compound  symmetry  functional  result
Y₅Sb₄Te  I4/mmm  r²SCAN+rVV10  Te 5s PDOS per atom integrated over occupied states 1.6; mean energy of the filled tellurium 5s states measured from the Fermi level -12.71 eV; Te 5p PDOS per atom integrated over occupied states 4.5; mean energy of the filled tellurium 5p states measured from the Fermi level -4.40 eV
LiCoF4  P21/c  r²SCAN+U  Co 3d PDOS per atom integrated over occupied states 6.6; DOS-weighted average of E − E_VBM over occupied Co 3d states -4.16 eV; F 2p PDOS per atom integrated over occupied states 5.7; DOS-weighted average of E − E_VBM over occupied F 2p states -2.09 eV
YOS  Cmce  r²SCAN  Y 4d PDOS per atom integrated over occupied states 1.3; DOS-weighted average of E − E_VBM over occupied Y 4d states -4.43 eV; O 2p PDOS per atom integrated over occupied states 4.9; DOS-weighted average of E − E_VBM over occupied O 2p states -4.08 eV; S 3p PDOS per atom integrated over occupied states 4.3; DOS-weighted average of E − E_VBM over occupied S 3p states -3.89 eV
Sc₂Ni₈P  Amm2  r²SCAN  Sc 3d PDOS per atom integrated over occupied states 1.9; mean energy of the filled scandium 3d states measured from the Fermi level -2.48 eV; Ni 3d PDOS per atom integrated over occupied states 8.9; mean energy of the filled nickel 3d states measured from the Fermi level -2.14 eV; P 3p PDOS per atom integrated over occupied states 3.9; mean energy of the filled phosphorus 3p states measured from the Fermi level -5.32 eV
BaZnMnSe3  Cmcm  r²SCAN+rVV10  Ba 5p PDOS per atom integrated over occupied states 6.0; DOS-weighted average of E − E_VBM over occupied Ba 5p states -13.07 eV; Zn 3d PDOS per atom integrated over occupied states 10; DOS-weighted average of E − E_VBM over occupied Zn 3d states -7.06 eV; Mn 3d PDOS per atom integrated over occupied states 5.3; DOS-weighted average of E − E_VBM over occupied Mn 3d states -2.90 eV
RbKAs₂P  Fmmm  r²SCAN+rVV10  Rb 4p PDOS per atom integrated over occupied states 6.0; DOS-weighted average of E − E_VBM over occupied Rb 4p states -11.78 eV; K 3p PDOS per atom integrated over occupied states 6.0; DOS-weighted average of E − E_VBM over occupied K 3p states -14.85 eV; As 4s PDOS per atom integrated over occupied states 1.7; DOS-weighted average of E − E_VBM over occupied As 4s states -10.80 eV
layered perovskite La₂Ti₂O₇  P2₁  r²SCAN  O 2p PDOS per atom integrated over occupied states 4.8; DOS-weighted average of E − E_VBM over occupied O 2p states -1.88 eV
Sr6PN2I3  C2/m  r²SCAN+rVV10  P 3p PDOS per atom integrated over occupied states 5.0; DOS-weighted average of E − E_VBM over occupied P 3p states -0.51 eV; N 2p PDOS per atom integrated over occupied states 4.8; DOS-weighted average of E − E_VBM over occupied N 2p states -0.38 eV; I 5p PDOS per atom integrated over occupied states 5.7; DOS-weighted average of E − E_VBM over occupied I 5p states -3.43 eV
K₃Li₂RhF₉  P3̄m1  r²SCAN  K 3p PDOS per atom integrated over occupied states 6.0; DOS-weighted average of E − E_VBM over occupied K 3p states -10.60 eV; Rh 4d PDOS per atom integrated over occupied states 6.7; DOS-weighted average of E − E_VBM over occupied Rh 4d states -3.37 eV; F 2p PDOS per atom integrated over occupied states 5.7; DOS-weighted average of E − E_VBM over occupied F 2p states -2.70 eV
CuPtTe₄  P2/m  r²SCAN+rVV10  Te 5p PDOS per atom integrated over occupied states 4.2; mean energy of the filled tellurium 5p states measured from the Fermi level -3.32 eV
La₃Sb₂As  Immm  r²SCAN+rVV10  La 5d PDOS per atom integrated over occupied states 1.9; La 4f PDOS per atom integrated over occupied states 0.2; mean energy of the filled lanthanum 4f states measured from the Fermi level -1.17 eV; Sb 5s PDOS per atom integrated over occupied states 1.5; mean energy of the filled antimony 5s states measured from the Fermi level -8.40 eV; Sb 5p PDOS per atom integrated over occupied states 3.8
Ba₆RhP₂Br₃  C2/m  r²SCAN+rVV10  Br 4p PDOS per atom integrated over occupied states 5.8; DOS-weighted average of E − E_VBM over occupied Br 4p states -4.07 eV
Tl₂MoF₅  C2/c  r²SCAN+U  F 2p PDOS per atom integrated over occupied states 5.6; DOS-weighted average of E − E_VBM over occupied F 2p states -4.33 eV
PbGe2Cl6  C2/c  r²SCAN+rVV10  Pb 6s PDOS per atom integrated over occupied states 1.9; DOS-weighted average of E − E_VBM over occupied Pb 6s states -6.08 eV; Pb 6p PDOS per atom integrated over occupied states 1.3; Ge 4s PDOS per atom integrated over occupied states 1.9; DOS-weighted average of E − E_VBM over occupied Ge 4s states -5.51 eV; Ge 4p PDOS per atom integrated over occupied states 1.6
Sr4SbTe2Br  I4/mmm  r²SCAN+rVV10  Sb 5s PDOS per atom integrated over occupied states 1.8; DOS-weighted average of E − E_VBM over occupied Sb 5s states -7.62 eV; Sb 5p PDOS per atom integrated over occupied states 5.0; DOS-weighted average of E − E_VBM over occupied Sb 5p states -0.59 eV; Te 5s PDOS per atom integrated over occupied states 1.8; DOS-weighted average of E − E_VBM over occupied Te 5s states -10.54 eV
AcCoIrO6  P312  r²SCAN+U  Co 3d PDOS per atom integrated over occupied states 7.1; DOS-weighted average of E − E_VBM over occupied Co 3d states -2.42 eV; Ac 6d PDOS per atom integrated over occupied states 0.9; DOS-weighted average of E − E_VBM over occupied Ac 6d states -3.78 eV; Ac 5f PDOS per atom integrated over occupied states 0.4; DOS-weighted average of E − E_VBM over occupied Ac 5f states -3.11 eV